PBEsol+DMFT predicts that Zr2Nb2CN in P3m1 has a largest persistent d-electron local moment in the paramagnet of 0.088 μB, a max. d-shell μ_inst of 1.685 μB and a quasiparticle mass enhancement of 1.035.

rVV10 predicts that α-nitrogen (N) (1.5 GPa) has an atomic volume of 16.5 Å^3/atom.

HSEsol predicts that tetragonal AuMg4 in #139 (remark: doubtful: it relaxed to a cell whose proportions differ from the given one's by over 8%; without LO-TO splitting) has a highest-frequency Γ mode without LO–TO splitting of 293 cm^-1.

hybrid DFT (HSE06) predicts that Ti2PdSb3 in P-4m2 (on the lattice of Hf2PdSb3) has a theoretical electronic band gap of 0.00 eV.

hybrid DFT (HSE06) predicts that TaNiGa in P-6m2 has a DOS within ~0.2 eV of E_F of 0.538 states/eV per atom and a Fermi velocity averaged over the Fermi surface of 3.776 10⁵ m/s.

DFT (PBEsol) predicts that trigonal BaCaZn2Ge2 in #164 has a lowest optical phonon frequency at Γ (imaginary shown as negative) of 56.54 cm^-1.

hybrid DFT (HSE06) predicts that hexagonal TiMo2AlC2 in #194 has a DOS within ~0.4 eV of E_F of 0.354 states/eV per atom.

MACE-MPA-0 (machine-learned potential) predicts that ZrRuFeSn in F-43m (+0.8% uniaxial strain along [110]) has an atomic volume of 16.3 Å^3/atom.

rVV10 gives monoclinic Ga4TeSe2S in #6 (remark: without LO-TO splitting) a highest-frequency Γ mode without LO–TO splitting of 302 cm^-1.

DFT (PBEsol) gives NaGeSb in R3m a ΔE_f of -0.18 eV atom⁻¹.

DFT (r2SCAN) predicts that tetragonal CsRbBr2 in #123 has a ΔE_f of -2.09 eV atom⁻¹.

DFT (PBEsol) gives hexagonal NaBeN in #194 a bulk modulus of 102 GPa.

MACE-MPA-0 (machine-learned potential) predicts that rhombohedral Ca2CN2O in #166 has a G_VRH of 25.78 GPa, a VRH Young's modulus of 69.12 GPa, a C11 of 106.8 GPa, a C12 of 45.04 GPa, a C13 of 46.77 GPa and a C33 of 175.6 GPa.

PET-OMat-S (machine-learned potential) gives tetragonal W4Nb3 in #139 an atomic volume of 17.0 Å^3/atom.

DFT (PBEsol) predicts that triclinic Na2InBiIBr5 in #1 has a lowest optical phonon frequency at Γ (imaginary shown as negative) of 32.29 cm^-1, an average high-frequency dielectric constant of 4.801 and a n_avg (long-wavelength limit, mean over directions) of 2.191.

r²SCAN+rVV10 predicts that tetragonal Ti2PdNiZn2In2 in #115 has a DOS within ~0.2 eV of E_F of 0.477 states/eV per atom.